Simulation summary

At the PBEsol on HSE06 geometries level, Hf_{Al}–Hf_{Al} in w-AlN (charge +1, spin 1/2, about Cs symmetry, nucleus: Al with 4 N at 1.85 to 1.90 Å, 3.24 Å from the atom with the most spin) (remark: the isotropic part lacks core polarization) shows an isotropic ²⁷Al HFCC of 15.8 MHz and a ²⁷Al anisotropic hyperfine constant b (A∥ = a + 2b) of 0.95 MHz.

According to HISS, v_{Ga}–Fe_{Ga} in hexagonal GaN (total magnetic moment 2 μB for q = 0 and 3 μB for q = -1) (remark: the spin is unsure; may be a broken-symmetry spin state) has a mass-weighted displacement ΔQ between charge states 0 and -1 of 1.81 amu^½ Å and a maximum ionic displacement between the 0 and -1 charge states of 0.11 Å.

According to optB88-vdW//rev-vdW-DF2, dissociation of adsorbed Si2H6 into adsorbed SiH3SiH2 and adsorbed H on Ni-terminated δ-Ni2Si(100), axes ordered b < a < c, at a CO precoverage of 5.7 nm⁻² (supercell area of 1.05 nm²) (remark: the same calculation in rev-vdW-DF2 missed its lab check on clean surfaces' barriers) has a TS energy vs. gas-phase reactant of -1.25 eV and a ΔΔE_TS (covered − clean, each vs. gas phase) of 1.42 eV.

According to ωB97X-D3(BJ), the reactant complex of the gas-phase reaction Mo(cyclo[CH2CHCHCHCHCHCH])(CO)2 + Si(OH)(OSiH3)3 → MoH(OSi(OSiH3)3)(cyclo[CH2CHCHCHCHCHCH])(CO)2 (singlet; second reactant: a molecular model of a lone silanol; surface modeled: silica) has a scissile H–O bond distance of 0.96 Å, a Mayer bond order for the hydrogen–oxygen bond that undergoes cleavage in the reaction of 0.92, a Mo-H bond distance (bond that forms during the reaction) of 4.74 Å, a Mayer bond order (MBO) of the Mo–H bond created during the reaction of 0.00, a Mo-O bond distance (bond that forms during the reaction) of 5.11 Å and a Mayer bond order (MBO) of the Mo–O bond created during the reaction of 0.00.

At the DD-r2SCAN level, Si_{Ga}–N_{P} in zinc-blende GaP (F-43m) (ground-state structure at each charge state q) (remark: the pair may not be bound; not checked against measurements) shows a lowest principal value of the defect elastic dipole, q = +1, Fermi energy at the valence-band maximum (expansion positive) of -15.3 eV, a middle eigenvalue of the elastic dipole tensor, charge state +1, EF at the valence band maximum (positive for lattice expansion) of -13.5 eV and a P1 in the +1 charge state for EF = Ev (elastic dipole principal values ordered P1 ≥ P2 ≥ P3, positive for dilatation of the crystal) of -13.5 eV.

According to PBEsol, an isolated O adatom on single-layer MoTe2 (remark: the same calculation in r2SCAN+rVV10 missed its lab check on barriers) has a hopping barrier along the easiest diffusion direction of 0.801 eV.

At the HSE06 on r2SCAN geometries level, an O atom (bonded to 3 Ga; 2.73 Å from the defect) at an O vacancy with one H 2.4 Å away (charge -1; as H on metal; the missing O was bonded to 4 Ga; the metals nearest to the vacant site are Ga at 1.2 Å, Ga at 1.5 Å, Ga at 3.2 Å, Ga at 3.4 Å and Ga at 3.4 Å) in amorphous Ga2O3 (remark: such values missed their lab check; a learned potential made the glass; metals trap two of the electrons) shows a ¹⁷O quadrupole coupling constant (C_Q) of 7.04 MHz.

At the r2SCAN ΔSCF on r2SCAN+rVV10 geometries level, a Cl atom (in Cl2OV; bonded to V; one of 2 alike) of the adsorbed product of the step N-H* + VOCl3 → N-VOCl2* + HCl on β-Si3N4(0001) with 6.0 NH2 and 6.0 NH per nm² (coverage 0.67 per nm²) (remark: not checked against measurements; the product may have lower forms) shows an initial-state contribution to the Cl 2p3/2 core-level shift relative to Cl bonded to V in gas-phase VOCl3 of -1.90 eV.